Simulation summary

compound, symmetry, case, theory, remark, substitution energy E_sub [eV]
TiAl3-type InPd3, -, "point defect Be_Pd (site 2 of 2), site fraction 1/24", r2SCAN+SOC, -, 0.61
hexagonal ordered MoS0.5Te1.5, "P-6m2, hexagonal", "point defect W_Mo (site 1 of 3), site fraction 1/12", r2SCAN+rVV10, -, 0.25
orthorhombic Al6Mn, -, "point defect Ag_Mn, site fraction 1/6", HSE06, -, 0.43
orthorhombic SnCuMgS4, "Imma, orthorhombic", "point defect Bi_Mg, site fraction 1/4", HSE06, doubtful: it includes the strain energy of another functional's geometry, 0.70
hexagonal Nb3S4, "P63/m, hexagonal", "point defect Te_S (6-fold site), site fraction 1/16", AM05, doubtful: it includes the strain energy of another functional's geometry, 2.32
monoclinic Al8NbHf3, "Cm, monoclinic", "point defect Zn_Al (site 2 of 4), site fraction 1/24", r²SCAN, -, -0.23
rhombohedral ordered ZnS0.5Te0.5, "R3m, rhombohedral", "point defect Sb_S (site 1 of 2), site fraction 1/8", MACE-MPA-0 (machine-learned potential), -, 1.85
Ba7Bi3O2, I4/mmm, "Sn substituting for Bi (9-fold site), 1 in 6", PBEsol, -, 0.48
hexagonal Y5Ge3O, "P63/mcm, hexagonal", "point defect Sc_Y (8-fold site), site fraction 1/20", PBEsol, -, -0.09
CdGeP2 chalcopyrite, -, "point defect S_P, site fraction 1/16", BEEF-vdW, doubtful: it includes the strain energy of another functional's geometry, 0.07
MgCd5S2Se4, R3, "Zn substituting for Cd (next to 1 S and 3 Se), 1 in 10", r²SCAN, -, -0.17
C15 Cr2Ta, -, "point defect Cd_Cr, site fraction 1/16", MS-PBEl, -, 2.01